Computed values

* Rb$_2$AcReN$_4$ (Pmn2$_1$): DFT (r2SCAN) mean atoms-in-molecules (AIM) charge on Rb 0.80 e, mean atoms-in-molecules (AIM) charge on Ac 2.12 e, mean atoms-in-molecules (AIM) charge on Re 2.21 e, mean atoms-in-molecules (AIM) charge on N -1.48 e
* Sc$_4$GaTe (Pnma): DFT (r2SCAN) mean atoms-in-molecules (AIM) charge on Sc 1.18 e, mean atoms-in-molecules (AIM) charge on Ga -2.83 e, mean atoms-in-molecules (AIM) charge on Te -1.89 e